Calculated properties

According to HSE06-D3(BJ)//r2SCAN+rVV10 with a CCSD(T) cluster correction, the reaction O-H* + BMe3 → O-BMe2* + CH4 (first ligand exchange) on hydroxylated α-cristobalite SiO2(101) (single silanols, 4.9 OH/nm²) (slab area 1.63 nm² per cell) (remark: r2SCAN+rVV10 missed its lab check on barriers) has a reaction barrier with respect to the adsorbed initial state of 1.10 eV, a ΔETS (vs. separated reactants) of 0.68 eV, a transition-state energy relative to the adsorbed products of 2.43 eV and an overall ΔE‡ including the desorption step (greatest rise from any state to any that follows it) of 1.10 eV. At the HSE06-D3(BJ)//r2SCAN+rVV10 with a ωB97M-V cluster correction level, the etch step (*Si)3Si• + NF3(g) → (*Si)3SiF + NF2(g) (the dangling bond taking F from NF3) on Si(111) with one F bonded to every outermost Si atom (1.15 nm^2 surface supercell) (remark: r2SCAN+rVV10 missed its lab check on barriers; semilocal DFT tends to lower or remove radicals' barriers) shows an energy barrier from the adsorbed state of 0.38 eV, a ΔETS (relative to the separated reactants) of 0.25 eV, an ETS − E_products(ads) of 3.56 eV and an Ea,overall (largest rise from any state to a later one, incl. desorption) of 0.38 eV.